{"formula": "InS", "sg": "Pnnm, orthorhombic", "case": "(100) biaxial strain, ε = -2.4%", "xc": "vdW-DF2", "strain-induced change in total energy [meV/atom]": 5.112, "avg. in-plane stress (+ = tension) [GPa]": -1.209}
{"formula": "ordered Mg0.75Zn0.25O", "sg": "Pmmm, orthorhombic", "case": "(001) biaxial strain, ε = -2.4%", "xc": "PET-OMAD-S (machine-learned potential)", "strain-induced change in total energy [meV/atom]": 13.20, "avg. in-plane stress (+ = tension) [GPa]": -9.492}
{"formula": "SrHOI", "sg": "P63mc, hexagonal", "case": "(0001) biaxial strain, ε = -1%", "xc": "DFT-PBEsol", "strain-induced change in total energy [meV/atom]": 1.113, "avg. in-plane stress (+ = tension) [GPa]": -0.828}
{"formula": "MgTe", "sg": "F-43m", "case": "+1% uniaxial strain along [110]", "xc": "PET-OMAD-S (machine-learned potential)", "strain-induced change in total energy [meV/atom]": 0.276, "axial stress under uniaxial loading (tensile positive) [GPa]": 0.270}
{"formula": "2H-WSe2", "sg": "P63/mmc", "case": "-1% uniaxial strain along [11-20]", "xc": "MACE-MPA-0+D3(BJ) (machine-learned potential)", "strain-induced change in total energy [meV/atom]": 1.227, "axial stress under uniaxial loading (tensile positive) [GPa]": -1.941}
{"formula": "GaInS3", "sg": "Cmc21, orthorhombic", "case": "(010) biaxial strain, ε = +1.5%", "xc": "PET-OMat-S+D3(BJ) (machine-learned potential)", "strain-induced change in total energy [meV/atom]": 3.929, "avg. in-plane stress (+ = tension) [GPa]": 1.845}
{"formula": "CrNbN", "sg": "P4/nmm, tetragonal", "case": "-1% uniaxial deformation along [001]", "xc": "MACE-MPA-0 (machine-learned potential)", "strain-induced change in total energy [meV/atom]": 0.707, "axial stress under uniaxial loading (tensile positive) [GPa]": -2.015}
{"formula": "Ga4N3As", "sg": "P3m1, trigonal", "case": "(10-10) biaxial strain, ε = +1.5%", "xc": "SevenNet-l3i5 (machine-learned potential)", "strain-induced change in total energy [meV/atom]": 3.028, "avg. in-plane stress (+ = tension) [GPa]": 2.304}